HSE06 gives CuPdAsO(100) (P4/nmm) (3.9 Å thick film) (remark: doubtful) a DOS near EF (about ±0.2 eV) of 0.104 states/eV per atom.
r2SCAN predicts that BiSnGa(100) (I4mm) (12.0 Å thick film) has a DOS near EF (about ±0.2 eV) of 0.450 states/eV per atom.
HSE06 gives Al2Co3Mo3 (R32) a DOS near EF (about ±0.2 eV) of 0.643 states/eV per atom.
HSE12s predicts that the (010) surface of Pt2AuZn6 (C2/m) (7.6 Å film) has a DOS near EF (about ±0.2 eV) of 0.251 states/eV per atom.